Relaxed structures from a DFT study of these cases:
- an O vacancy with 2 N in place of 2 O beside it near the interface of amorphous SiO2 on amorphous InGaZnO4 (model 2)
- an O vacancy near the interface of amorphous SiO2 on amorphous InGaZnO4 (model 2)

They can include metastable forms and reference structures, such as a clean host or a free molecule. Learned potentials proposed many of the starting structures, and made any amorphous part.

A periodic cell (Ga20In20N2O147Si35Zn20, charge +5, net moment 1 μB), relaxed in r2SCAN:
244
Lattice="11 0 0 0 11 0 0 0 26.7144" pbc="T T T"
O 3.385 9.023 0.034
In 8.325 5.867 0.056
O 1.085 1.793 0.187
In 10.678 8.619 0.199
O 6.173 9.668 0.333
O 5.895 1.762 0.42
N 8.812 1.019 0.786
O 7.575 3.852 0.772
O 6.604 7.081 0.842
Ga 2.493 10.495 0.828
Zn 0.263 5.881 1.235
N 9.645 7.066 1.261
Zn 2.749 7.65 1.353
O 0.93 9.769 1.362
O 9.433 1.877 1.562
O 3.898 6.152 1.672
Zn 4.676 1.955 1.841
Zn 1.785 2.493 1.905
O 3.563 0.331 2.086
O 1.003 4.314 2.127
In 7.582 9.526 2.058
In 5.635 6.578 2.624
O 1.369 6.914 2.702
O 3.452 3.127 2.819
In 7.717 3.584 2.993
O 9.253 5.039 3.143
In 2.746 5.235 3.138
Ga 9.169 6.912 3.102
O 3.122 8.784 3.211
Zn 10.001 1.069 3.41
O 6.272 2.043 3.438
O 7.411 7.715 3.439
O 6.035 10.198 3.4
O 0.702 1.88 3.467
Ga 4.182 10.217 3.464
O 6.255 4.871 3.6
Ga 1.328 8.401 3.792
O 8.6 10.842 3.752
In 10.882 3.918 3.88
Ga 6.928 0.554 4.322
Zn 4.472 2.39 4.363
O 9.177 2.641 4.427
O 10.276 7.707 4.41
O 4.233 6.259 4.458
Zn 1.77 0.82 4.678
O 0.734 10.028 4.665
O 3.772 0.543 4.756
Zn 9.686 9.557 4.823
O 1.434 4.769 5.117
Zn 6.744 8.36 5.25
Ga 5.569 5.093 5.323
O 1.797 7.785 5.569
O 4.88 8.98 5.576
Ga 3.653 7.584 5.664
O 4.361 3.681 5.777
O 6.431 0.775 6.131
O 9.504 5.24 6.192
In 0.206 6.469 6.215
O 6.449 6.606 6.166
O 8.247 9.374 6.166
O 2.023 1.947 6.268
Ga 2.523 3.729 6.293
O 7.07 4.046 6.268
In 9.081 3.144 6.465
Ga 1.012 9.663 6.6
In 4.477 10.794 6.608
O 10.821 0.07 6.949
Ga 7.827 5.691 6.998
O 3.891 6.585 7.186
Zn 6.196 2.635 7.295
O 2.685 9.839 7.313
Zn 7.818 0.112 7.442
O 10.92 8.378 7.482
Ga 0.726 1.505 7.579
O 10.805 3.095 7.584
Ga 9.079 8.698 7.69
O 8.066 2.01 7.988
O 2.619 4.104 8.08
Zn 5.568 6.97 8.125
O 8.657 6.986 8.068
O 0.922 6.084 8.25
Ga 2.827 5.959 8.534
O 4.533 0.534 8.555
O 6.859 5.507 8.803
Zn 3.352 2.452 8.885
O 5.476 8.687 8.926
O 8.329 9.887 8.876
O 5.413 3.005 8.975
Zn 0.186 4.406 8.996
O 1.685 1.411 9.133
In 3.569 9.606 9.234
Ga 0.605 7.791 9.353
O 2.51 7.667 9.628
Ga 8.591 2.537 9.752
O 9.287 4.299 9.812
O 4.205 5.79 9.834
Ga 8.653 6.081 9.753
Ga 5.635 4.583 9.915
O 9.992 1.399 10.058
O 0.428 9.521 10.13
Zn 9.726 10.478 10.205
O 10.263 6.993 10.296
In 5.29 1.306 10.493
In 6.859 8.851 10.498
Ga 0.685 1.882 10.596
O 3.711 2.632 10.833
O 0.974 3.759 10.854
O 7.35 2.027 11.034
O 7.811 7.012 11.1
O 3.465 10.511 11.076
Ga 3.703 7.003 11.277
O 6.022 10.581 11.378
O 8.628 9.635 11.626
Ga 2.741 3.831 11.732
O 6.027 4.64 11.688
In 1.558 10.037 11.811
O 5.328 7.84 11.897
O 0.903 1.029 12.161
Zn 10.792 4.598 12.221
O 3.037 5.577 12.298
In 9.652 7.855 12.265
O 2.74 8.202 12.38
Zn 7.056 3.295 12.645
In 7.512 0.236 12.653
In 6.727 6.288 12.808
O 10.86 6.301 12.905
In 4.36 9.607 12.893
Zn 1.479 7.086 13.414
O 0.347 8.983 13.378
O 6.171 1.848 13.509
O 2.537 3.348 13.475
O 8.206 4.659 13.463
O 10.42 3.357 13.689
O 9.05 0.745 13.811
O 8.187 7.487 13.806
O 2.46 10.461 13.845
In 0.996 1.959 14.022
O 5.741 10.483 14.174
In 3.448 4.978 14.383
O 5.298 6.116 14.404
Si 9.233 4.048 14.608
Si 1.171 9.799 14.565
Si 5.652 0.999 14.816
O 0.181 0.014 15.028
Si 9.524 10.975 15.13
O 2.225 6.464 15.213
O 8.886 9.512 15.206
O 4.167 1.425 15.287
Si 8.227 8.056 15.335
O 8.317 3.017 15.438
O 4.107 8.192 15.578
O 9.944 5.003 15.715
Si 5.344 7.137 15.711
O 1.702 2.38 15.844
O 6.681 7.992 15.819
O 1.519 8.879 15.828
O 6.635 1.171 16.093
O 3.946 3.878 16.211
Si 2.631 7.755 16.162
Si 3.225 2.314 16.253
O 9.093 7.287 16.436
O 9.212 0.762 16.489
Si 8.037 1.863 16.536
Si 9.531 5.859 17.042
O 5.051 6.15 16.955
Si 4.698 4.668 17.489
O 2.743 7.594 17.743
O 3.295 1.893 17.793
O 8.293 5.141 17.788
O 6.016 3.897 17.914
O 8.098 2.471 18.021
O 10.688 6.126 18.141
O 0.963 0.629 18.493
Si 7.533 3.906 18.489
O 3.681 4.702 18.717
Si 2.183 1.65 18.935
O 10.032 9.7 19.297
Si 2.765 7.813 19.356
O 1.481 2.997 19.481
Si 0.059 10.924 19.643
Si 10.968 6.465 19.715
O 3.233 9.3 19.786
O 1.289 7.387 19.851
O 3.069 0.957 20.106
O 7.617 4.033 20.088
O 3.844 6.87 20.092
Si 3.877 5.272 20.235
O 9.771 7.329 20.415
O 10.197 1.022 20.489
O 0.154 5.054 20.509
Si 9.391 8.887 20.588
O 1.123 10.357 20.748
Si 2.717 10.509 20.727
Si 1.291 3.934 20.779
O 5.269 4.841 20.864
O 7.784 9.053 20.886
O 2.678 4.688 21.131
Si 6.715 4.395 21.369
Si 9.663 0.401 21.888
O 9.934 9.763 21.899
O 8.048 0.52 21.959
O 0.976 3.004 22.082
Si 7.344 10.054 22.103
O 5.744 10.198 22.103
O 7.354 5.586 22.248
O 6.557 3.079 22.317
O 3.243 10.576 22.263
Si 4.612 10.813 23.045
O 10.412 1.108 23.131
Si 0.609 2.14 23.362
O 9.545 4.84 23.488
Si 8.252 5.84 23.55
O 8.934 7.316 23.521
O 5.055 1.274 23.623
O 7.722 9.614 23.634
Si 5.789 2.739 23.667
O 4.628 3.844 23.975
O 1.817 1.425 24.196
O 0.872 5.816 24.283
Si 8.748 8.648 24.412
O 2.63 7.956 24.45
O 4.439 10.035 24.506
O 0.148 3.183 24.557
Si 10.693 4.753 24.579
O 7.494 5.564 24.944
O 6.803 2.738 24.965
Si 1.977 6.622 25.14
O 10.107 9.207 25.064
Si 3.86 8.673 25.213
Si 4.026 4.306 25.4
O 3.272 5.705 25.397
O 5.204 7.782 25.365
Si 2.244 1.787 25.715
O 7.88 8.167 25.739
O 2.917 3.23 25.883
Zn 5.224 0.175 26.166
O 3.25 0.634 26.241
O 10.23 4.764 26.179
O 9.025 1.23 26.321
Si 6.398 8.181 26.369
Zn 10.443 2.805 26.527
Si 6.442 3.183 26.489
O 5.217 4.25 26.501
O 1.294 7.057 26.568

A periodic cell (Ga20In20N2O147Si35Zn20, charge +6), relaxed in HSE06:
244
Lattice="11 0 0 0 11 0 0 0 26.7144" pbc="T T T"
O 3.365 9.016 0.023
In 8.288 6.065 0.126
O 1.11 1.816 0.209
In 10.726 8.697 0.182
O 6.238 9.766 0.252
O 5.923 1.876 0.36
N 8.892 0.901 0.665
O 7.571 3.975 0.764
Ga 2.528 10.527 0.782
O 6.487 7.271 0.899
Zn 0.441 5.766 1.128
O 0.923 9.893 1.28
Zn 2.776 7.665 1.393
N 9.249 7.666 1.388
O 9.408 1.807 1.454
O 3.859 6.117 1.708
Zn 4.75 1.906 1.832
Zn 1.852 2.409 1.956
In 7.559 9.147 1.994
O 3.596 0.307 2.067
O 1.055 4.238 2.126
O 1.283 6.883 2.621
In 5.603 6.484 2.652
O 3.509 3.082 2.837
In 7.751 3.561 2.924
O 9.357 5.057 2.916
In 2.747 5.166 3.163
Ga 9.204 6.895 3.169
O 3.071 8.749 3.169
O 6.051 10.066 3.248
Zn 9.98 1.014 3.293
O 6.333 1.959 3.372
Ga 4.191 10.147 3.422
O 0.685 1.818 3.465
O 7.386 7.577 3.515
O 6.307 4.809 3.601
O 8.63 10.672 3.561
In 10.899 3.88 3.847
Ga 1.313 8.301 3.832
Ga 6.956 0.406 4.18
O 9.185 2.646 4.336
Zn 4.537 2.312 4.358
O 10.317 7.657 4.447
O 4.261 6.187 4.455
O 3.799 0.469 4.723
Zn 1.773 0.768 4.681
O 0.758 9.948 4.704
Zn 9.725 9.533 4.821
O 1.475 4.692 5.054
Ga 5.607 5.029 5.327
Zn 6.755 8.288 5.297
O 1.83 7.635 5.531
O 4.882 8.926 5.514
Ga 3.679 7.517 5.67
O 4.412 3.615 5.767
O 6.49 0.63 5.996
O 9.514 5.204 6.095
O 8.292 9.3 6.136
O 6.455 6.533 6.181
O 2.057 1.912 6.25
Ga 2.566 3.685 6.261
O 7.107 3.999 6.268
In 0.209 6.429 6.258
In 9.09 3.103 6.417
Ga 1.021 9.676 6.648
In 4.514 10.739 6.569
O 10.855 0.086 6.937
Ga 7.851 5.642 6.998
O 3.91 6.562 7.198
Zn 6.217 2.635 7.331
O 2.722 9.781 7.292
Zn 7.806 0.061 7.405
O 10.809 3.094 7.521
O 10.947 8.362 7.476
Ga 0.752 1.524 7.567
Ga 9.097 8.647 7.687
O 8.066 1.97 7.941
O 2.632 4.109 8.032
O 8.718 6.916 8.036
Zn 5.571 6.91 8.168
O 0.918 6.056 8.259
O 4.62 0.464 8.507
Ga 2.827 5.951 8.535
O 6.872 5.475 8.801
O 8.348 9.85 8.838
Zn 3.335 2.511 8.93
O 5.504 8.638 8.944
O 5.385 2.998 8.978
Zn 0.166 4.379 8.999
O 1.685 1.454 9.131
In 3.615 9.567 9.217
Ga 0.615 7.784 9.377
O 2.513 7.646 9.615
Ga 8.584 2.507 9.725
O 9.267 4.271 9.726
O 4.214 5.775 9.832
Ga 8.659 6.059 9.755
Ga 5.645 4.568 9.935
O 9.992 1.385 10.041
O 0.432 9.516 10.132
Zn 9.712 10.454 10.199
O 10.241 7.011 10.282
In 5.298 1.274 10.462
In 6.848 8.818 10.533
Ga 0.672 1.875 10.607
O 3.737 2.61 10.863
O 0.979 3.745 10.872
O 7.33 2.023 10.995
O 3.465 10.474 11.042
O 7.806 6.978 11.104
Ga 3.719 6.978 11.297
O 6.021 10.57 11.371
O 8.607 9.61 11.619
O 6.055 4.633 11.694
Ga 2.754 3.804 11.757
In 1.565 10.038 11.8
O 5.333 7.827 11.91
O 0.913 1.026 12.166
Zn 10.871 4.571 12.329
O 3.083 5.545 12.304
In 9.642 7.84 12.265
O 2.746 8.191 12.368
Zn 7.055 3.268 12.65
In 7.476 0.193 12.685
In 6.737 6.261 12.835
O 10.889 6.318 12.868
In 4.345 9.593 12.884
Zn 1.472 7.126 13.449
O 0.352 8.99 13.363
O 6.178 1.826 13.525
O 2.485 3.378 13.498
O 8.191 4.623 13.513
O 10.406 3.324 13.736
O 9.007 0.695 13.835
O 8.194 7.47 13.81
O 2.454 10.459 13.826
In 0.996 1.942 14.043
O 5.707 10.479 14.161
In 3.435 4.99 14.403
O 5.29 6.116 14.411
Si 1.165 9.808 14.552
Si 9.216 4.013 14.654
Si 5.643 0.986 14.829
O 0.169 0.015 15.017
O 2.23 6.483 15.223
O 8.923 9.466 15.23
Si 9.513 10.947 15.15
O 4.176 1.442 15.32
Si 8.225 8.03 15.345
O 8.315 2.982 15.489
O 4.109 8.2 15.572
O 9.938 4.977 15.745
Si 5.34 7.142 15.711
O 6.673 8 15.799
O 1.522 8.891 15.81
O 1.712 2.361 15.852
O 6.633 1.121 16.1
O 3.933 3.901 16.222
Si 2.636 7.779 16.165
Si 3.227 2.332 16.276
O 9.201 0.725 16.513
O 9.044 7.238 16.455
Si 8.02 1.819 16.57
O 5.051 6.163 16.957
Si 9.52 5.83 17.071
Si 4.69 4.689 17.502
O 2.748 7.651 17.745
O 3.282 1.968 17.829
O 8.314 5.083 17.83
O 6.001 3.909 17.928
O 8.042 2.422 18.057
O 10.671 6.148 18.159
O 0.955 0.717 18.526
Si 7.511 3.873 18.514
O 3.674 4.751 18.73
Si 2.177 1.725 18.974
O 10.027 9.794 19.311
Si 2.755 7.874 19.354
O 1.472 3.051 19.563
Si 0.057 0.006 19.67
Si 10.956 6.53 19.717
O 1.276 7.453 19.832
O 3.221 9.357 19.796
O 3.074 1.014 20.122
O 7.581 4.016 20.115
O 3.825 6.93 20.097
Si 3.861 5.335 20.24
O 9.768 7.413 20.407
O 10.201 1.097 20.532
O 0.147 5.139 20.541
Si 9.391 8.968 20.586
Si 2.713 10.568 20.73
Si 1.276 4.022 20.83
O 1.12 10.426 20.765
O 5.256 4.915 20.866
O 7.785 9.138 20.878
O 2.672 4.763 21.157
Si 6.663 4.382 21.376
Si 9.67 0.467 21.922
O 9.926 9.828 21.915
O 8.058 0.586 22.006
Si 7.351 10.123 22.101
O 5.751 10.28 22.105
O 0.931 3.154 22.173
O 6.431 3.043 22.276
O 7.296 5.512 22.336
O 3.244 10.647 22.267
Si 4.609 10.846 23.052
O 10.411 1.185 23.168
Si 0.578 2.242 23.417
O 8.867 7.311 23.507
O 9.486 4.844 23.597
Si 8.194 5.838 23.61
O 7.709 9.641 23.627
Si 5.754 2.765 23.679
O 5.085 1.261 23.754
O 4.569 3.841 23.989
O 1.807 1.541 24.222
O 0.817 5.864 24.285
O 2.568 8.002 24.443
Si 8.71 8.647 24.387
O 4.412 10.036 24.486
O 0.1 3.25 24.665
Si 10.651 4.823 24.658
O 6.815 2.859 24.931
O 7.488 5.611 25.044
Si 1.933 6.664 25.116
O 10.067 9.166 25.062
Si 3.815 8.699 25.192
O 5.151 7.796 25.336
Si 4.002 4.356 25.408
O 3.217 5.742 25.383
Si 2.26 1.844 25.74
O 7.812 8.161 25.7
Zn 5.293 0.302 26.038
O 2.926 3.284 25.958
O 3.279 0.68 26.216
O 9.066 1.156 26.223
O 10.242 4.922 26.294
Si 6.328 8.27 26.31
Si 6.453 3.309 26.453
O 5.223 4.368 26.47
Zn 10.457 2.819 26.569
O 1.234 7.084 26.555

A periodic cell (Ga20In20N2O147Si35Zn20, charge +5, net moment 1 μB), relaxed in HSE06:
244
Lattice="11 0 0 0 11 0 0 0 26.7144" pbc="T T T"
O 3.323 9 0.021
In 8.26 6.091 0.115
In 10.748 8.694 0.193
O 6.14 9.785 0.215
O 1.078 1.786 0.261
O 5.913 1.92 0.303
Zn 10.506 2.981 0.329
N 8.887 10.979 0.27
O 7.453 4.117 0.682
Ga 2.526 10.52 0.802
O 6.471 7.319 0.897
Zn 0.369 5.798 1.227
O 0.933 9.876 1.324
Zn 2.814 7.637 1.403
N 9.257 7.67 1.368
O 9.415 2.385 1.746
O 3.91 6.099 1.716
Zn 4.853 1.897 1.855
O 3.657 0.299 2.039
Zn 1.962 2.346 1.971
O 1.117 4.192 2.05
In 7.584 9.132 1.961
In 5.688 6.383 2.626
O 1.339 6.864 2.634
O 3.585 3.068 2.849
In 7.925 3.47 2.759
O 9.498 5.112 2.888
Zn 9.993 1.062 3.011
In 2.777 5.13 3.14
Ga 9.251 6.911 3.165
O 3.103 8.747 3.171
O 6.102 10.043 3.242
O 6.375 1.926 3.34
O 0.769 1.727 3.422
Ga 4.241 10.136 3.399
O 7.431 7.553 3.498
O 8.694 10.678 3.488
O 6.486 4.74 3.565
In 10.933 3.75 3.742
Ga 1.354 8.286 3.851
Ga 7.037 0.397 4.146
Zn 4.625 2.272 4.359
O 4.361 6.107 4.446
O 10.378 7.691 4.428
O 9.272 2.634 4.452
O 3.839 0.444 4.712
Zn 1.807 0.738 4.686
Zn 9.783 9.588 4.775
O 0.823 9.927 4.771
O 1.522 4.63 4.994
Ga 5.745 4.967 5.276
Zn 6.815 8.281 5.26
O 1.91 7.55 5.503
O 4.934 8.891 5.504
Ga 3.76 7.456 5.63
O 4.511 3.57 5.776
O 6.539 0.614 5.96
O 8.348 9.308 6.094
O 2.09 1.906 6.25
Ga 2.639 3.668 6.201
O 9.56 5.245 6.213
In 0.277 6.413 6.221
O 6.509 6.529 6.168
O 7.158 4.022 6.315
In 9.142 3.115 6.441
In 4.57 10.708 6.54
Ga 1.044 9.707 6.695
O 10.889 0.1 7.022
Ga 7.899 5.67 7.025
O 3.959 6.601 7.221
Zn 6.219 2.673 7.338
O 2.759 9.792 7.299
Zn 7.799 0.097 7.408
O 10.976 8.355 7.476
Ga 0.801 1.554 7.578
O 10.824 3.099 7.609
Ga 9.126 8.679 7.657
O 8.065 2.002 7.974
O 2.671 4.151 7.958
Zn 5.651 6.908 8.116
O 8.641 6.995 8.104
O 0.948 6.073 8.269
O 4.771 0.362 8.491
Ga 2.855 5.972 8.52
O 6.881 5.457 8.842
O 8.375 9.884 8.815
Zn 3.314 2.652 8.98
O 5.365 2.99 8.99
Zn 0.153 4.427 9.017
O 5.542 8.581 8.983
O 1.736 1.496 9.151
In 3.671 9.545 9.197
Ga 0.632 7.785 9.368
O 2.541 7.662 9.623
Ga 8.588 2.52 9.744
O 9.279 4.29 9.809
Ga 8.662 6.078 9.783
O 4.162 5.718 9.875
Ga 5.636 4.566 9.954
O 10 1.407 10.086
O 0.448 9.52 10.128
Zn 9.739 10.471 10.166
O 10.273 7 10.297
In 5.261 1.242 10.43
In 6.885 8.829 10.535
Ga 0.688 1.907 10.605
O 3.756 2.65 10.896
O 0.996 3.775 10.886
O 7.324 2.021 11.015
O 3.495 10.507 11.008
O 7.835 6.998 11.142
Ga 3.722 6.99 11.289
O 6.029 10.568 11.389
O 8.632 9.636 11.606
O 6.041 4.658 11.717
Ga 2.76 3.846 11.779
In 1.593 10.062 11.777
O 5.341 7.825 11.917
O 0.943 1.049 12.159
Zn 10.83 4.603 12.294
O 3.054 5.592 12.342
In 9.658 7.866 12.272
O 2.762 8.228 12.354
In 7.503 0.257 12.641
Zn 7.03 3.287 12.658
In 6.74 6.287 12.85
O 10.88 6.332 12.9
In 4.375 9.616 12.858
O 0.369 9.009 13.349
Zn 1.494 7.13 13.415
O 6.183 1.836 13.547
O 2.523 3.389 13.517
O 8.191 4.639 13.514
O 10.412 3.346 13.724
O 9.016 0.701 13.835
O 8.199 7.497 13.826
O 2.47 10.482 13.81
In 1.008 1.966 14.028
O 5.695 10.485 14.179
In 3.446 5.013 14.419
O 5.305 6.128 14.442
Si 1.183 9.827 14.533
Si 9.219 4.023 14.647
Si 5.646 0.985 14.842
O 0.182 0.029 15.006
O 2.233 6.507 15.218
Si 9.529 10.96 15.15
O 8.939 9.481 15.259
O 4.188 1.456 15.358
Si 8.238 8.046 15.362
O 8.313 2.986 15.474
O 4.124 8.207 15.61
Si 5.352 7.15 15.745
O 1.705 2.363 15.848
O 9.933 4.972 15.756
O 6.69 8.002 15.838
O 1.542 8.921 15.801
O 6.647 1.114 16.108
O 3.915 3.92 16.238
Si 2.637 7.795 16.165
Si 3.215 2.347 16.287
O 9.223 0.749 16.51
O 9.069 7.248 16.462
Si 8.029 1.828 16.561
O 5.055 6.167 16.989
Si 9.504 5.828 17.076
Si 4.669 4.696 17.524
O 2.718 7.643 17.746
O 3.243 2.009 17.847
O 8.265 5.101 17.806
O 5.969 3.894 17.946
O 8.044 2.441 18.045
O 10.64 6.111 18.189
O 0.919 0.744 18.527
Si 7.489 3.881 18.506
O 3.642 4.762 18.743
Si 2.141 1.746 18.991
O 9.992 9.808 19.299
Si 2.718 7.876 19.353
O 1.435 3.052 19.622
Si 0.018 0.024 19.664
Si 10.928 6.525 19.739
O 1.238 7.46 19.831
O 3.184 9.362 19.778
O 3.049 1.014 20.116
O 7.569 4.026 20.105
O 3.777 6.936 20.115
Si 3.829 5.341 20.257
O 9.741 7.424 20.407
O 10.161 1.117 20.52
O 0.13 5.153 20.589
Si 9.361 8.98 20.577
O 1.084 10.435 20.75
Si 2.677 10.57 20.719
O 5.247 4.949 20.846
Si 1.245 4.022 20.895
O 7.753 9.126 20.864
O 2.658 4.753 21.188
Si 6.64 4.383 21.364
Si 9.604 0.493 21.903
O 9.889 9.857 21.895
O 7.988 0.585 21.95
Si 7.313 10.11 22.088
O 5.712 10.228 22.114
O 6.365 3.032 22.225
O 0.879 3.171 22.241
O 7.29 5.493 22.33
O 3.209 10.635 22.251
Si 4.568 10.82 23.05
O 10.291 1.228 23.164
Si 0.477 2.253 23.482
O 8.841 7.306 23.495
Si 5.689 2.76 23.634
Si 8.16 5.835 23.623
O 7.722 9.659 23.607
O 5.054 1.242 23.723
O 9.425 4.813 23.673
O 4.476 3.81 23.917
O 1.688 1.472 24.24
O 0.73 5.846 24.323
O 2.495 7.997 24.448
Si 8.69 8.637 24.381
O 4.345 10.019 24.474
Si 10.591 4.78 24.741
O 0.034 3.218 24.762
O 6.757 2.91 24.866
O 7.411 5.677 25.035
Si 1.862 6.654 25.125
O 10.046 9.148 25.067
Si 3.758 8.683 25.187
Si 3.904 4.33 25.335
O 3.155 5.732 25.32
O 5.099 7.783 25.324
Si 2.164 1.818 25.744
O 7.762 8.209 25.686
O 2.82 3.272 25.881
Zn 5.222 0.326 26.052
O 8.431 0.604 26.164
O 3.221 0.675 26.203
Si 6.27 8.291 26.293
Si 6.393 3.372 26.389
O 5.114 4.363 26.394
O 10.198 4.955 26.363
O 1.212 7.072 26.581

A periodic cell (Ga20In20N2O147Si35Zn20, charge +5, net moment 1 μB), relaxed in HSE06:
244
Lattice="11 0 0 0 11 0 0 0 26.7144" pbc="T T T"
O 3.332 9.02 0.034
In 8.271 6.07 0.117
O 1.066 1.799 0.23
Zn 10.383 2.852 0.203
In 10.725 8.697 0.204
O 5.918 1.91 0.31
O 6.205 9.776 0.26
O 7.466 4.087 0.673
Ga 2.506 10.535 0.808
O 6.473 7.287 0.898
Zn 0.408 5.763 1.179
O 0.889 9.933 1.301
Zn 2.809 7.642 1.41
N 9.237 7.684 1.386
O 3.891 6.098 1.727
O 9.481 2.451 1.825
Zn 4.84 1.905 1.856
Zn 1.935 2.372 1.94
O 3.683 0.278 2.025
In 7.557 9.087 2.014
O 1.141 4.213 2.071
In 5.673 6.358 2.628
O 1.312 6.878 2.617
O 3.571 3.06 2.842
In 7.907 3.459 2.78
O 9.458 5.105 2.901
Zn 9.995 1.026 2.998
In 2.76 5.136 3.166
Ga 9.25 6.899 3.174
O 3.075 8.755 3.166
O 6.365 1.912 3.341
O 6.091 10.022 3.274
O 0.772 1.702 3.4
Ga 4.23 10.129 3.405
O 7.414 7.519 3.519
O 8.68 10.655 3.462
O 6.451 4.714 3.57
In 10.893 3.71 3.686
Ga 1.337 8.275 3.858
Ga 7.029 0.391 4.152
Zn 4.604 2.268 4.355
O 10.367 7.677 4.441
O 9.255 2.604 4.474
O 4.344 6.102 4.454
O 3.827 0.438 4.713
Zn 1.796 0.732 4.683
Zn 9.772 9.575 4.777
O 0.804 9.918 4.776
O 1.483 4.618 5.003
Ga 5.723 4.954 5.287
Zn 6.796 8.268 5.276
O 1.899 7.533 5.502
O 4.917 8.882 5.513
Ga 3.747 7.447 5.643
O 4.48 3.562 5.772
O 6.534 0.608 5.967
O 8.337 9.301 6.092
Ga 2.609 3.656 6.202
O 9.538 5.238 6.238
In 0.273 6.379 6.214
O 6.488 6.516 6.177
O 2.069 1.891 6.253
O 7.137 4.01 6.317
In 9.138 3.113 6.448
In 4.556 10.703 6.542
Ga 1.028 9.697 6.701
O 10.869 0.086 7.035
Ga 7.876 5.657 7.039
O 3.948 6.589 7.229
Zn 6.218 2.652 7.342
O 2.745 9.779 7.298
Zn 7.804 0.093 7.407
O 10.965 8.34 7.477
Ga 0.786 1.541 7.586
O 10.816 3.089 7.623
Ga 9.118 8.669 7.655
O 8.063 1.995 7.98
O 2.658 4.135 7.962
Zn 5.637 6.894 8.132
O 8.609 6.997 8.113
O 0.941 6.062 8.269
O 4.748 0.359 8.49
Ga 2.844 5.954 8.525
O 6.872 5.44 8.848
O 8.37 9.878 8.815
Zn 3.309 2.63 8.973
O 5.361 2.974 8.99
Zn 0.147 4.42 9.024
O 5.532 8.577 8.982
O 1.728 1.48 9.155
In 3.659 9.536 9.196
Ga 0.626 7.776 9.363
O 2.534 7.651 9.625
Ga 8.585 2.514 9.749
O 9.275 4.285 9.823
Ga 8.655 6.072 9.785
O 4.158 5.707 9.875
Ga 5.626 4.547 9.958
O 9.996 1.4 10.093
O 0.449 9.513 10.125
Zn 9.739 10.463 10.159
O 10.267 6.995 10.294
In 5.249 1.231 10.434
In 6.883 8.826 10.529
Ga 0.684 1.901 10.609
O 3.751 2.648 10.892
O 0.991 3.769 10.888
O 7.32 2.015 11.017
O 3.496 10.503 11.007
O 7.83 6.996 11.141
Ga 3.717 6.985 11.286
O 6.028 10.561 11.388
O 8.631 9.633 11.601
O 6.036 4.649 11.721
Ga 2.754 3.841 11.777
In 1.592 10.059 11.774
O 5.337 7.819 11.913
O 0.945 1.046 12.164
Zn 10.816 4.599 12.288
O 3.046 5.589 12.34
In 9.656 7.864 12.268
O 2.76 8.224 12.352
In 7.507 0.256 12.632
Zn 7.032 3.283 12.66
In 6.739 6.283 12.844
O 10.876 6.328 12.895
In 4.375 9.608 12.86
O 0.366 9.007 13.342
Zn 1.493 7.12 13.408
O 6.187 1.83 13.545
O 2.529 3.381 13.517
O 8.196 4.636 13.509
O 10.416 3.344 13.727
O 9.016 0.704 13.831
O 8.197 7.495 13.82
O 2.471 10.475 13.808
In 1.012 1.965 14.032
O 5.699 10.478 14.177
In 3.448 5.008 14.415
O 5.305 6.125 14.434
Si 1.181 9.823 14.527
Si 9.223 4.023 14.646
Si 5.652 0.978 14.839
O 0.184 0.027 15.001
Si 9.53 10.96 15.144
O 2.232 6.5 15.212
O 8.939 9.482 15.25
O 4.193 1.45 15.351
Si 8.234 8.049 15.354
O 8.315 2.99 15.476
O 4.12 8.206 15.594
Si 5.352 7.152 15.733
O 9.937 4.977 15.752
O 6.686 8.01 15.826
O 1.535 8.913 15.793
O 1.714 2.36 15.853
O 6.651 1.112 16.106
O 3.926 3.915 16.234
Si 2.635 7.791 16.153
Si 3.227 2.341 16.285
O 9.227 0.749 16.505
O 9.061 7.25 16.457
Si 8.032 1.827 16.559
O 5.063 6.17 16.978
Si 9.509 5.834 17.071
Si 4.682 4.698 17.514
O 2.723 7.645 17.734
O 3.266 1.993 17.844
O 8.28 5.1 17.807
O 5.982 3.898 17.938
O 8.05 2.438 18.045
O 10.646 6.133 18.179
O 0.932 0.749 18.527
Si 7.5 3.881 18.503
O 3.657 4.772 18.734
Si 2.156 1.75 18.985
Si 2.725 7.891 19.338
O 9.997 9.819 19.301
O 1.456 3.074 19.583
Si 0.028 0.031 19.663
Si 10.936 6.542 19.729
O 1.246 7.478 19.821
O 3.188 9.381 19.755
O 3.048 1.028 20.132
O 7.579 4.027 20.102
O 3.788 6.956 20.098
Si 3.847 5.362 20.242
O 9.75 7.436 20.407
O 10.174 1.126 20.52
O 0.145 5.165 20.57
Si 9.371 8.992 20.582
O 1.091 10.437 20.749
Si 2.684 10.573 20.718
O 5.266 4.981 20.832
Si 1.267 4.038 20.86
O 7.764 9.146 20.874
O 2.675 4.772 21.169
Si 6.652 4.402 21.356
Si 9.626 0.504 21.908
O 9.904 9.868 21.9
O 8.012 0.6 21.977
Si 7.328 10.125 22.104
O 5.728 10.251 22.131
O 6.362 3.058 22.223
O 0.916 3.166 22.193
O 3.219 10.605 22.249
O 7.308 5.508 22.322
Si 4.569 10.84 23.051
O 10.332 1.244 23.16
Si 0.527 2.273 23.45
O 8.855 7.311 23.498
Si 5.665 2.787 23.62
Si 8.174 5.839 23.619
O 7.733 9.661 23.619
O 5.005 1.287 23.678
O 9.442 4.819 23.662
O 4.476 3.861 23.916
O 1.726 1.485 24.219
O 0.737 5.895 24.311
Si 8.704 8.64 24.389
O 2.52 8.026 24.453
O 4.371 10.055 24.496
O 0.109 3.262 24.714
Si 10.617 4.807 24.723
O 6.728 2.906 24.863
O 7.425 5.668 25.029
Si 1.871 6.688 25.123
O 10.067 9.147 25.064
Si 3.775 8.712 25.201
Si 3.906 4.354 25.345
O 3.152 5.754 25.342
O 5.117 7.814 25.338
N 9.022 1.411 25.728
Si 2.174 1.832 25.734
O 7.784 8.192 25.692
O 2.836 3.28 25.885
Zn 5.213 0.295 26.122
O 8.702 0.405 26.136
O 3.22 0.686 26.214
O 10.206 4.954 26.343
Si 6.301 8.285 26.31
Si 6.383 3.366 26.39
O 5.117 4.37 26.407
O 1.213 7.098 26.579
